Ba2SrSb2 [P-3m1]
functional: PET-OMat-S+D3(BJ) (machine-learned potential)
GH: 11.30 GPa
VRH-averaged elastic modulus E: 29.83 GPa
second-order elastic constant C11: 44.54 GPa
second-order elastic constant C12: 24.45 GPa
second-order elastic constant C13: 17.81 GPa
second-order elastic constant C33: 41.04 GPa